gas-phase reaction [MoI5]2 → 2 MoI5 | ωB97M(2)//PBE0-D3(BJ) (remark: not checked against measurements; a ground state's spin is unsure) | enthalpy of dissociation at 298 K: 74.0 kJ mol⁻¹
gas-phase reaction [Ga(NEtMe)]2 → 2 Ga(NEtMe) | ωB97M(2)//PBE0-D3(BJ) (remark: not checked against measurements) | enthalpy of dissociation at 298 K: 89.0 kJ mol⁻¹